Simulation summary

When an individual Al adatom on W(110) at +3% (tensile) in-plane biaxial strain is calculated with r²SCAN+rVV10, the distance to the closest W atom at the transition state for the easiest surface hop is 2.55 Å, the zTS − z_top(clean) for the lowest-barrier hop is 2.03 Å, the Bader charge at the saddle point for the most favorable hop is 0.73 e and the size of the adatom's Hirshfeld spin moment at the activated state of the easiest hop is 0.00 μB.